Computed values

Formula & Symmetry & System & Functional & Result \\
\hline
V$_3$O$_2$F$_5$ & Immm & - & r²SCAN+U & highest phonon frequency ω$_{max}$ 742 cm⁻¹; maximum longitudinal phonon frequency at the Gamma point 738 cm⁻¹; mean phonon frequency 344 cm⁻¹; Debye temperature from the mean lattice vibrational frequency 660 K; largest phonon band gap 0 cm⁻¹; zero-point energy 63.9 meV per atom \\
Sr$_2$GeO$_4$ (strontium orthogermanate) & Fddd & - & r²SCAN & average vibrational frequency of the strontium atoms 142 cm⁻¹; average vibrational frequency of the germanium atoms 294 cm⁻¹; average vibrational frequency of the oxygen atoms 413 cm⁻¹ \\
ZnSiAsP & Cc & at 600 K & r²SCAN & median mean free path of heat-carrying phonons 170 nm; median heat-carrier speed 3.2 km s⁻¹; median lifetime of the phonons responsible for heat conduction 50 ps \\
PrBi$_2$O$_4$I & P4/mmm & at 600 K & r²SCAN & lattice contribution to the thermal conductivity along a within one grain of size 100 nm 2.8 W m⁻¹ K⁻¹; single-grain lattice thermal conductivity κ$_l$ (b axis, 100 nm grain) 2.8 W m⁻¹ K⁻¹; single-grain lattice thermal conductivity κ$_l$ (c axis, 100 nm grain) 0.53 W m⁻¹ K⁻¹ \\